formula, system, functional, remark, Q_Bader of Ge (ground state) [e], "Ge Bader charge (core-hole state, incl. hole charge) [e]"
"Ge(100)-(2×1), with one OH and one H on each dimer, and every OH on the same side of the row", "surface Ge atom (bonded to O and Ge, and to 2 O of the adsorbate; 1.2 Å below the adsorbate-free surface's top heavy atom) beside reacted O3 (split into O (on Ge) and O2 (on Ge)), coverage 0.78 per nm²", r2SCAN on r2SCAN+rVV10 geometries, other products may be lower, 1.75, 1.85